First-principles data

ordered Cd0.5Zn0.5O in Cmmm, neutral fluorine interstitial (F_i), 32-site supercell, all Δμ = 0 relative to the elemental phases
functional: PBEsol
E_f: -1.31 eV

PtTiNb2S8 in P3m1, neutral Pt-on-S antisite (site 5 of 8), 36-atom cell, from the pure elements
functional: HSE06+D3(BJ)
remark: doubtful: it includes the strain energy of another functional's geometry
E_f: 2.55 eV

AgYSrSe3 in C2/m, neutral antisite selenium on the silver sublattice (Se_Ag), 36-site supercell, all Δμ = 0 relative to the elemental phases
functional: r2SCAN+D3(BJ)
E_f: 1.37 eV

Al2NbZr3C2 in P3m1, neutral antisite niobium on the zirconium sublattice (Nb_Zr) (site 1 of 3), 32-site supercell, all Δμ = 0 relative to the elemental phases
functional: mBEEF
remark: doubtful: it includes the strain energy of another functional's geometry
E_f: 0.53 eV

GaSF, neutral vacancy on the gallium sublattice (V_Ga) in a sheet, 48-site supercell, all Δμ = 0 relative to the elemental phases
functional: PBEsol
E_f: 6.23 eV

Cu4BaSe3 in Cmcm, neutral vacancy on the barium sublattice (V_Ba), 32-site supercell, all Δμ = 0 relative to the elemental phases
functional: MACE-MPA-0 (machine-learned potential)
E_f: 3.91 eV

InSc2N3 in Pmmm, neutral nitrogen self-interstitial (N_i), 24-site supercell, all Δμ = 0 relative to the elemental phases
functional: PBEsol
E_f: 3.15 eV

ZrY4N5 in I4/m, neutral vacancy on the yttrium sublattice (V_Y), 30-site supercell, all Δμ = 0 relative to the elemental phases
functional: MACE-MPA-0 (machine-learned potential)
E_f: 4.75 eV

ordered HfPtS1.5Se2.5, neutral antisite sulfur on the platinum sublattice (S_Pt) in a sheet, 36-site supercell, all Δμ = 0 relative to the elemental phases
functional: LDA
remark: doubtful: it includes the strain energy of another functional's geometry
E_f: 1.71 eV

Rh2AsBi in P2_1/c, neutral antisite arsenic on the bismuth sublattice (As_Bi), 32-site supercell, all Δμ = 0 relative to the elemental phases
functional: HSE06
remark: doubtful: it includes the strain energy of another functional's geometry
E_f: 0.07 eV

Cr2Zr2HfN5 in C2/m, neutral vacancy on the zirconium sublattice (V_Zr), 30-site supercell, all Δμ = 0 relative to the elemental phases
functional: r2SCAN
E_f: 2.42 eV

SrGe2O5 in P-1, neutral vacancy on the strontium sublattice (V_Sr), 48-site supercell, all Δμ = 0 relative to the elemental phases
functional: r2SCAN+rVV10
E_f: 10.88 eV